DFT results

[r2SCAN+rVV10] C16H14IN3O2 [P1, triclinic]: energy separation ΔE to the next valence band = 0.38 eV
[r2SCAN] Co6Al5Ge [Cmmm]: number of 3d electrons per cobalt atom in filled states = 8.1, barycentre of the filled part of the Co 3d band referenced to the Fermi energy = -2.07 eV, number of 3p electrons per aluminum atom in filled states = 2.3, barycentre of the filled part of the Al 3p band referenced to the Fermi energy = -4.55 eV, number of 4s electrons per germanium atom in filled states = 1.2, barycentre of the filled part of the Ge 4s band referenced to the Fermi energy = -10.31 eV
[r2SCAN] Fe2Pt [P63/mmc, hexagonal]: CIE L* = 80, redness (a*) = 0.00, CIE 1976 b* coordinate = 0.00, CIELAB chroma C* = 0.00
[r2SCAN shifted to the HSE06 gap] Rb2NbO2F3 [Pnma, orthorhombic]: lowest photon energy with direct absorption coefficient α_dir ≥ 1 μm⁻¹ = 4.70 eV, calculated absorption onset relative to the band gap = 0.00 eV, lowest photon energy with direct absorption coefficient α_dir ≥ 10 μm⁻¹ = 5.02 eV, coefficient of direct absorption for 589 nm light = 0.00 per μm, ideal solar cell efficiency for a 0.5 μm thick absorber with direct absorption only = 0.0 %
[r2SCAN] Fe7Ni5P4 [P1, triclinic]: Fe-3d N(EF) per eV per Fe atom = 0.68, Ni-3d N(EF) per eV per Ni atom = 0.43, P-3p N(EF) per eV per P atom = 0.19
[r2SCAN+U] Ni2CoTeO6 [R3, rhombohedral]: me* (∥ ab) = 0.41 m₀, electron effective mass along c = 0.42 m₀
[r2SCAN] HoCuSi [P63/mmc]: CIE L* = 77, redness (a*) = 4, CIE 1976 b* coordinate = 23, CIELAB chroma C* = 24
[r2SCAN] K2Ni2US4 [C2/m]: DOS at EF with SOC = 0.44 per eV per atom
[r2SCAN+rVV10] Rb4Sb2S5 [Cm]: energy separation ΔE to the next valence band = 0.22 eV
[r2SCAN] LiB6C [Amm2]: zz component of the Li electric-field-gradient tensor in its principal axis system = -0.105 ×10²¹ V/m², (Vxx − Vyy)/Vzz at the Li site = 0.82, Li quadrupolar coupling constant CQ (absolute value) = 0.101 MHz, maximum lithium nuclear quadrupole resonance (NQR) frequency = 0.056 MHz, zz component of the C electric-field-gradient tensor in its principal axis system = 4.33 ×10²¹ V/m², (Vxx − Vyy)/Vzz at the C site = 0.10
[HSE06] TlCu2Br8 [P-1, triclinic]: calculated band gap = 1.4 eV
[HSE06] Na2Ba2UO2S4 [P-1]: calculated band gap = 2.6 eV
[r2SCAN] NaP7 [I41/acd, tetragonal]: energy above hull (E_hull) = 0.0 meV per atom, cohesion energy = 3.31 eV/atom, crystal density = 2.08 g/cm³
[r2SCAN] Ca2Au3Ga [Pmm2]: unscreened intraband plasma energy = 4.96 eV, minimum principal-axis bare plasma energy ħω_p,min = 4.29 eV, energy of the lowest-lying plasmon = 11.18 eV, plasmonic figure of merit −ε′/ε″ at 633 nm = 0.82, total solar absorptance of an opaque surface = 33 %, T_vis of a 10 nm film = 44 %
[r2SCAN] LaRhSb [Pnma]: bulk modulus B = 98 GPa
[r2SCAN] CrNiSb2 [P-3m1, trigonal]: mean Bader effective charge QB of Cr = 0.73 e, mean Bader effective charge QB of Ni = -0.28 e, mean Bader effective charge QB of Sb = -0.22 e